First-principles data

MnRhBi (space group F-43m)
functional: AM05
electronic DOS in a window of about ±0.4 eV centered on the Fermi energy: 0.746 states/eV per atom
spin polarisation near the Fermi level: 1.99 %
largest on-site spin moment: 3.721 μB

Nb3SeTe8 (space group No. 12)
functional: MS-PBEl
electronic DOS in a window of about ±0.4 eV centered on the Fermi energy: 0.651 states/eV per atom

Pd3Nb (space group No. 69)
functional: OFR2
electronic DOS in a window of about ±0.4 eV centered on the Fermi energy: 0.499 states/eV per atom

Al4Ga2N5P (space group No. 156)
functional: HSE06
electronic DOS in a window of about ±0.4 eV centered on the Fermi energy: 0.031 states/eV per atom

FeIrSrGe2 (space group No. 22)
functional: LDA
electronic DOS in a window of about ±0.4 eV centered on the Fermi energy: 0.785 states/eV per atom
spin polarisation near the Fermi level: -42.60 %
largest on-site spin moment: 0.936 μB

Ca9Te2Se (space group No. 12)
functional: PBEsol
electronic DOS in a window of about ±0.4 eV centered on the Fermi energy: 0.807 states/eV per atom
Hill shear modulus: 10.20 GPa
E_Hill: 26.66 GPa
ν_H: 0.307
polycrystalline longitudinal sound velocity: 3.752 km s⁻¹
aggregate shear-wave velocity V_S: 1.981 km s⁻¹

Co2LuLaSi2 (space group No. 74), +2.4% uniaxial strain parallel to [100]
functional: rVV10
electronic DOS in a window of about ±0.4 eV centered on the Fermi energy: 0.700 states/eV per atom

LaAuZn2In (space group F222)
functional: SG4
electronic DOS in a window of about ±0.4 eV centered on the Fermi energy: 0.628 states/eV per atom

Pt4ScHfMg2Sr2 (space group No. 21)
functional: mBEEF
electronic DOS in a window of about ±0.4 eV centered on the Fermi energy: 0.542 states/eV per atom
ΔE_mix vs. I-4m2 SrMgScPt2 and I-4m2 SrMgHfPt2: -9.476 meV per atom

alpha-Cr2Zr
functional: PBEsol
electronic DOS in a window of about ±0.4 eV centered on the Fermi energy: 0.837 states/eV per atom

Nb4Ta (space group No. 2)
functional: optB88-vdW
electronic DOS in a window of about ±0.4 eV centered on the Fermi energy: 1.394 states/eV per atom

MgScTiCSn (space group Pmmm)
functional: r2SCAN
electronic DOS in a window of about ±0.4 eV centered on the Fermi energy: 0.543 states/eV per atom
frequency of the highest optical mode at Γ in the computed cell: 604.3 1/cm
ΔE_mix vs. P4/mmm MgSc2CSn and P4/mmm MgTi2CSn: 22.04 meV per atom

ZrTa2N3 (space group No. 46), keeping the Ta2NbN3 lattice
functional: HSE06
electronic DOS in a window of about ±0.4 eV centered on the Fermi energy: 0.181 states/eV per atom

AgAu2CuCs4 (space group No. 25)
functional: HISS
electronic DOS in a window of about ±0.4 eV centered on the Fermi energy: 0.215 states/eV per atom
ΔE_mix vs. Pmm2 Cs4Au3Ag and Pmm2 Cs4Cu3Ag: -12.06 meV per atom

Ru10SiGe (space group C2/m)
functional: AM05
electronic DOS in a window of about ±0.4 eV centered on the Fermi energy: 1.053 states/eV per atom

Al3N2P (space group No. 156), sheared by +4.5% between the [0001] and [11-20] axes
functional: LDA
electronic DOS in a window of about ±0.4 eV centered on the Fermi energy: 0.057 states/eV per atom

Nb8Cu2AlIn (space group P422)
functional: PBEsol
electronic DOS in a window of about ±0.4 eV centered on the Fermi energy: 0.870 states/eV per atom
Hill shear modulus: 78.03 GPa
E_Hill: 203.6 GPa
frequency of the highest optical mode at Γ in the computed cell: 422.2 1/cm
ΔE_mix vs. I422 Nb4CuIn and I422 Nb4CuAl: -9.417 meV per atom
ν_H: 0.304

Pt3Te2Se4 (space group Cm)
functional: LDA
electronic DOS in a window of about ±0.4 eV centered on the Fermi energy: 0.339 states/eV per atom

Pt4RuIrSc6 (space group No. 12)
functional: PBEsol
remark: doubtful: the cells may differ in a second way, such as a distortion that only some of them made, so their differences needn't come from the stated change
electronic DOS in a window of about ±0.4 eV centered on the Fermi energy: 0.569 states/eV per atom
ΔE_mix vs. P-3m1 Sc3RuPt2 and P-3m1 Sc3IrPt2: 0.737 meV per atom

Zr2Y4CN5 (space group No. 12)
functional: HSE06
electronic DOS in a window of about ±0.4 eV centered on the Fermi energy: 0.125 states/eV per atom
ΔE_mix vs. P-3m1 Y2ZrN3 and P-3m1 Y2ZrC3: -13.38 meV per atom

Hf2Zr3NbN6 (space group P-6m2)
functional: LDA
electronic DOS in a window of about ±0.4 eV centered on the Fermi energy: 0.300 states/eV per atom

Cd5ZnSe6 (space group No. 5)
functional: optPBE-vdW
electronic DOS in a window of about ±0.4 eV centered on the Fermi energy: 0.091 states/eV per atom
ΔE_mix vs. P6222 ZnSe and P6222 CdSe: 5.399 meV per atom

Pd4Hf3Lu (space group No. 8)
functional: r²SCAN+SOC
electronic DOS in a window of about ±0.4 eV centered on the Fermi energy: 0.619 states/eV per atom

BiY6O12 (space group No. 148), -1.6% uniaxial strain parallel to [0001]
functional: r²SCAN-L
electronic DOS in a window of about ±0.4 eV centered on the Fermi energy: 0.603 states/eV per atom

hexagonal TaB2
functional: r²SCAN+rVV10
electronic DOS in a window of about ±0.4 eV centered on the Fermi energy: 0.318 states/eV per atom

SnTiNb2S8 (space group No. 2)
functional: HSE06+D3(BJ)
electronic DOS in a window of about ±0.4 eV centered on the Fermi energy: 0.342 states/eV per atom
frequency of the highest optical mode at Γ in the computed cell: 372.4 1/cm

VZrTa10 (space group No. 12)
functional: LDA
electronic DOS in a window of about ±0.4 eV centered on the Fermi energy: 1.457 states/eV per atom

Ni4AuPdRh2Ge4 (space group No. 107), +1.6% (001) biaxial strain
functional: r2SCAN
electronic DOS in a window of about ±0.4 eV centered on the Fermi energy: 0.329 states/eV per atom
strain energy: 5.438 meV per atom
average in-plane normal stress (+ tensile, − compressive): 3.846 GPa

Rh4CuCoTi6 (space group No. 139)
functional: LDA (VWN)
electronic DOS in a window of about ±0.4 eV centered on the Fermi energy: 1.252 states/eV per atom
spin polarisation near the Fermi level: 2.97 %
largest on-site spin moment: 0.504 μB

Fe5NiGa2 (space group I4/mmm)
functional: PBEsol
electronic DOS in a window of about ±0.4 eV centered on the Fermi energy: 0.760 states/eV per atom
spin polarisation near the Fermi level: -29.37 %
Hill shear modulus: 60.19 GPa
E_Hill: 163.0 GPa
frequency of the highest optical mode at Γ in the computed cell: 309.6 1/cm
largest on-site spin moment: 2.380 μB

TaTe (space group P-6m2)
functional: r2SCAN
electronic DOS in a window of about ±0.4 eV centered on the Fermi energy: 0.647 states/eV per atom
frequency of the highest optical mode at Γ in the computed cell: 201.3 1/cm

W2HfC2 (space group No. 12)
functional: rVV10
electronic DOS in a window of about ±0.4 eV centered on the Fermi energy: 0.421 states/eV per atom